Simulation summary

According to HSE06, the point defect Ru_Al in 2H-aluminium nitride (charge -1, spin 1, about C3v symmetry, nucleus: N with 4 Al at 1.86 to 1.89 Å, 4.8 Å from the atom with the most spin, mean of 6 alike) (remark: the ground state is unsure) has a local p-channel spin population (PAW-sphere projection) of 0.004 electrons.
According to HSE06, a V_O-Li_Ga pair in monoclinic gallia (charge +1, spin 1/2, on the Ga site with 4 O at a mean 1.84 Å and the O site with 3 Ga at a mean 1.91 Å, about C1 symmetry, nucleus: O with 3 Ga at 1.86 to 1.90 Å, 2.9 Å from the atom with the most spin) has a local p-channel spin population (PAW-sphere projection) of 0.024 electrons.
According to HSE06, a S_O-Ba_Hf pair in monoclinic hafnium dioxide (P21/c, No. 14) (charge +1, spin 1/2, on the O site with 3 Hf at a mean 2.08 Å, about C1 symmetry, nucleus: O with 3 Hf at 2.04 to 2.13 Å, 2.46 Å from the atom with the most spin) (remark: this charge is never the stable one) has a local p-channel spin population (PAW-sphere projection) of 0.078 electrons.
According to HSE06, N on B's site next to O on N's site in h-BN (P63/mmc) (at the measured lattice, charge 0, spin 1/2, about Cs symmetry, nucleus: O with 2 B at 1.37 Å, part of the defect, 2.3 Å from the atom with the most spin) has a local p-channel spin population (PAW-sphere projection) of 0.017 electrons.